[r²SCAN+rVV10//rev-vdW-DF2] cyclo[CCHCHCHCH]* → cyclo[CCCHCHCH]* + H* on the Al-terminated (100) surface of RuAl (remark: the same calculation in rev-vdW-DF2 missed its lab check): Ea from the adsorbed reactant = 1.61 eV
[RPBE//rev-vdW-DF2] dissociation of adsorbed CHNH into HCN* and H* on Si-terminated NiSi₂(111): Ea from the adsorbed reactant = 1.59 eV